Simulation summary

Al3Ni2 [P-3m1, No. 164], substitutional F (F_Al) in the off-centre configuration, the 1a Al site by RPBE (remark: not checked against measurements; a lower pair with a displaced host atom isn't counted; only metastable, as the same atoms are lower as a pair) => ΔE_f relative to the most stable F site (Ni-rich limit set by E_f = 0 for a native defect) 2.57 eV